[r2SCAN+rVV10] MnBi2Cs2S5 [Pnma]: elastic constant (C11) = 52.0 GPa, elastic constant (C12) = 23.0 GPa, elastic constant (C13) = 20.3 GPa, elastic constant (C22) = 65.7 GPa, elastic constant (C23) = 19.3 GPa, elastic constant (C33) = 57.4 GPa